DFT results

Crystal & Space group & Theory & Result \\
\hline
tetragonal intermetallic La2RuIr3Ga4 & P-4m2 & r²SCAN & mean atomic volume 19.0 A^3/atom \\
monoclinic barium indium silicide (Ba8In2Si) & C2/m & r²SCAN & g(E_F) 0.36 per eV per atom \\
NiRuIr & Imm2 & r²SCAN & imaginary part of the interband dielectric function at 3 eV 19; imaginary part of the interband dielectric function at 5 eV 6.4 \\
monoclinic BaLaO2I & P21/m & r²SCAN+rVV10 & average Bader charge of Ba 1.51 e; average Bader charge of La 2.02 e; average Bader charge of O -1.37 e; average Bader charge of I -0.78 e \\
monoclinic intermetallic MnPdAu & Cm & r²SCAN & average Bader charge of Mn 0.96 e; average Bader charge of Pd -0.39 e; average Bader charge of Au -0.57 e \\
tetragonal Mn4SiSb2 & I4/mcm & r²SCAN & total magnetic moment per atom 0.00 Bohr magnetons per atom \\
Tl2CrTi2S6 & P-1 & r²SCAN & electron effective mass m_e* at 6° from a 0.87 m_0; m_e* (12° from [001]) 2.5 m_0; m_e* at 9° from the (010) plane normal 6.3 m_0 \\
hexagonal intermetallic KAg2 & P63/mmc & r²SCAN & incompressibility 38 GPa \\